Computed values

compound & space group & system & functional & cell parameter along the c axis [Å] & calculated density [g/cm3] & avg. NN distance r$_{NN}$ [Å] & minimum first-shell distance around Hf [Å] & distance from Hf to its farthest first-shell neighbor [Å] & strain along the (100) plane normal [%] \\
\hline
Hf$_2$O$_8$SiSn & I-4m2, #119 & (100) in-plane biaxial strain of +1% & GGA-PBE & 6.481 & 7.109 & 1.855 & 2.061 & 2.260 & -0.953 \\